Calculated properties

When KAg16Cu7P8S32 [I-4] is calculated with r²SCANh, the computed VBM–CBM gap is 2.15 eV.
We ran DFT (r2SCAN) on Ni2HfGe [Cmcm] and found that its V/N is 14.0 Å³/atom.
When CuPtS2 [C2/m] is calculated with DFT (r2SCAN), the V/N is 17.8 Å³/atom.
We ran r²SCAN+rVV10 on a Sc3InN2(10-12) slab [P6_3/mmc] and found that its E_vac − EF is 3.23 eV.
When a Ca2MnF6(0001) slab [P-3m1] is calculated with r²SCAN+U, the IP is 6.55 eV.
We ran r²SCAN, against HSE06's band edges on interstitial Si in SnWO4 [Pnna] and found that its acceptor energy level EA measured from the top of the valence band is 1.61 eV and its ionization energy of the deepest defect level, measured from the nearer band edge is 0.71 eV.
We ran DFT (r2SCAN) on Sc3S4 [P6_3/m] and found that its density is 2.66 g cm⁻³, its E_compound − E_competing phases is 85 meV per atom, its cohesive energy per atom is 5.55 eV per atom and its N(EF) is 0.70 per eV per atom.
We ran a hydrogen-like model (on r²SCAN+rVV10's band mass) on lithium at an interstitial site in Sc2Te3 [Fddd] (remark: a hydrogen-like estimate) and found that its defect donor level below the conduction band edge is 0.01 eV and its ionization energy of the deepest defect level, measured from the nearer band edge is 0.01 eV.